Simulation summary

compound	case	theory	remark	result
aq. reaction producing CH₃COOH + SiF(OH)₂(OSiH₃) from CH₃C(O)OOH + SiF(OH)₂(SiH₃)	1 molar in pure water, molecules treated as undissociated, explicit solvent omitted	ωB97M-V/C-PCM//B3LYP-D4	checked against only a few measurements	Gibbs energy of reaction at 25 °C -548.0 kJ/mol
aq. reaction producing SiF₃(OCH₃) + H₂SO₄ from SiF₃(CH₃) + S(O)₂(OH)(OOH)	1 molar in pure water, molecules treated as undissociated, explicit solvent omitted	ωB97M-V/C-PCM//B3LYP-D4	checked against only a few measurements	Gibbs energy of reaction at 25 °C -330.8 kJ/mol
aq. reaction producing SiH₃(OH) + SiF₂Cl(OH) from HCl + SiF₂(OH)(OSiH₃)	1 molar in pure water, molecules treated as undissociated, explicit solvent omitted	LC-ωPBE-D3(BJ)/SMD//B3LYP-D4	checked against only a few measurements	Gibbs energy of reaction at 25 °C 26.5 kJ/mol
aqueous-phase reaction between NH₂OH and Sn(OH)₃(OSn(OH)₃) producing Sn(OH)₃(ONH₂) and Sn(OH)₄	1 molar in pure water, molecules treated as undissociated, explicit solvent omitted	r2SCAN-D4/SMD//B3LYP-D4	checked against only a few measurements	Gibbs energy of reaction at 25 °C 5.3 kJ/mol
aq. reaction producing SiF(OSiH₃)₃ + GeH₄ from HF + Si(GeH₃)(OSiH₃)₃	1 molar in pure water, molecules treated as undissociated, explicit solvent omitted	r2SCAN-D4/SMD//B3LYP-D4	checked against only a few measurements; the continuum hydrates HF too weakly	Gibbs energy of reaction at 25 °C -144.2 kJ/mol
formation of [SiH₂(OH)(OBH₃)]⁻ and CH₃COOH from [SiH₂(OH)(BH₃)]⁻ and CH₃C(O)OOH in aqueous solution	1 molar in pure water, molecules treated as undissociated, explicit solvent omitted	ωB97M-V/C-PCM//B3LYP-D4	checked against only a few measurements	Gibbs energy of reaction at 25 °C -477.0 kJ/mol
the aqueous reaction H3PO4 + H6O5Si3 (SMILES O[Si]1(O)O[SiH2]O[SiH2]O1) → Si(OH)2(OP(O)(OH)2)(OSiH2OSiH2OH)	undissociated molecules at 1 mol/L in pure water, no explicit solvent	ωB97M-V/SMD//B3LYP-D4	checked against only a few measurements	Gibbs energy of reaction at 25 °C 13.6 kJ/mol; electronic energy of reaction -41.7 kJ/mol
aq. reaction producing AsH₃ + InCl(OH)₂(H₂O) from HCl + In(OH)₂(AsH₂)(H₂O)	1 molar in pure water, molecules treated as undissociated, explicit solvent omitted	r2SCAN-D4/SMD//B3LYP-D4	checked against only a few measurements	Gibbs energy of reaction at 25 °C -47.9 kJ/mol